Computed values

Crystal	System	Theory	Remark	Adsorption energy before reaction (negative if bound) [eV]	Reaction energy (from the separated reactants to the separated products) [eV]	Reaction energy (from the separated reactants to the separated products, at the best site found) [eV]	Reaction energy (from the separated reactants to the adsorbed products, before desorption) [eV]	Desorption energy of the gaseous product [eV]
amorphous SiO2 with 4.1 OH per nm²	reaction O-SiH2Me* + H2O → O-SiHMe(OH)* + H2 (co-reactant's ligand exchange; following O-H* + SiH3Me → O-SiH2Me* + H2; the grafted Si is bonded to one O of the surface), 1.45 nm² cell	HSE06-D3(BJ)//r2SCAN+rVV10	not checked against measurements; one patch of a glass that a learned potential made	-0.63	-1.12	-1.21	-1.17	0.05